Computed values

β-Si3N4(0001) with 6.0 NH2 and 6.0 NH per nm², reaction N-H* + Hf(NEt2)4 → N-Hf(NEt2)3* + HNEt2 (first ligand exchange), 1.50 nm² cell by RPBE//r2SCAN+rVV10 (remark: r2SCAN+rVV10 missed its lab check on barriers; includes a rearrangement after desorption) -> overall activation energy, largest rise from any state to a later one, with desorption included 3.00 eV